DFT results

A (110) film of CoV (about 10 Å thick, with Ru for the outermost Co) was studied in r²SCAN, where its net magnetic moment equals 0.65 μB/atom.

Within HSE, the (10-10) surface of chromium palladium phosphide CrPdP (P-62m) (21.9 Å thick layer) is found to have a net magnetic moment of 1.08 μB/atom.

A (100) surface slab of Ir-Ni compound IrNi4 (~8 Å thick ({310} of the parent cubic lattice), outermost Ni replaced by Cu) was studied in r²SCAN, where its net magnetic moment equals 0.70 μB/atom.

Within r²SCAN, the (101) surface of Mn2Co4Ga2C (I4/mmm) (12.6 Å film) is found to have a net magnetic moment of 1.26 μB/atom.

the copper niobium oxide Cu3Nb2O8 (P-1) was studied in GGA-PBEsol (remark: not the ground state), where its net magnetic moment equals 0.21 μB/atom.

Within r2SCAN+rVV10, the yttrium molybdenum oxide YMoO4 (I41/amd) is found to have a net magnetic moment of 0.17 μB/atom.

The (100) surface of Rh-Co compound RhCo2 (P4/nmm) (3.9 Å thick layer) was studied in r²SCAN, where its net magnetic moment equals 1.61 μB/atom.

The (110) surface of Mn-Ni-Zn compound MnNi2Zn (Fm-3m) (6.0 Å thick layer) was studied in HSE, where its net magnetic moment equals 1.36 μB/atom.

The (001) surface of Fe-Pt-Ga compound FePt3Ga (C2/c) (8.7 Å thick layer) was studied in HISS (remark: doubtful: the cells may be in different spin or electronic states, so their differences needn't come from the stated change), where its net magnetic moment equals 0.76 μB/atom.

CeP2 (P21/c) was studied in BEEF-vdW, where its net magnetic moment equals 0.22 μB/atom.

The (100) surface of Fe-Pt-Ni compound Fe3PtNi2 (Pmma) (5.5 Å thick layer) was studied in BEEF-vdW, where its net magnetic moment equals 1.76 μB/atom.

Within HISS, the (10-10) surface of Co5Pd (P-3m1) (8.8 Å film) (remark: doubtful: the cells may be in different spin or electronic states, so their differences needn't come from the stated change) is found to have a net magnetic moment of 1.68 μB/atom.

Within r²SCAN, a (010)-oriented In2CrTeO8 surface (Cmmm) (3.4 Å thick layer) is found to have a net magnetic moment of 0.17 μB/atom.

Within LDA, a (100) surface slab of ordered W0.75Mo0.25C (film thickness ca. 7 Å, Miller–Bravais indices {11-20} in the hexagonal parent, Cr substitution at the outermost Mo positions) is found to have a net magnetic moment of 0.00 μB/atom.

The (10-11) surface of Mn3Ga4 (R-3m) (10.6 Å film) was studied in GGA-PBEsol, where its net magnetic moment equals 1.09 μB/atom.

Within r²SCAN, the manganese iron cobalt germanide Mn6Fe3Co2Ge (Cmmm) is found to have a net magnetic moment of 1.85 μB/atom.

PuTe (Fm-3m) was studied in r²SCAN, where its net magnetic moment equals 2.94 μB/atom.

The (11-20) surface of Co-Au-Ag-In compound CoAu2AgIn (P3m1) (8.7 Å thick layer) was studied in r²SCAN, where its net magnetic moment equals 0.40 μB/atom.

Within HSEsol, the (10-11) surface of Co-Cu-Al compound Co2Cu2Al (R-3m) (6.6 Å thick layer) is found to have a net magnetic moment of 0.68 μB/atom.

Within GGA-PBEsol, the Co-Ni-Cu compound Co2NiCu3 (P3m1) is found to have a net magnetic moment of 0.63 μB/atom.

Ti2ZrMoSe6S2 (C2) was studied in r²SCAN, where its net magnetic moment equals 0.17 μB/atom.

Within r²SCAN, the (010) surface of magnesium vanadium oxide Mg5VO6 (C2/m) (13.4 Å thick layer) (remark: doubtful: the run may have ended in a false, metastable or unconverged electronic or spin state) is found to have a net magnetic moment of 0.20 μB/atom.

Within vdW-DF-cx, the iron silicide Fe8Si (I4/mmm) is found to have a net magnetic moment of 0.18 μB/atom.

a (100)-oriented CrBO4 surface (I-4) (4.6 Å thick layer) was studied in r²SCAN, where its net magnetic moment equals 0.17 μB/atom.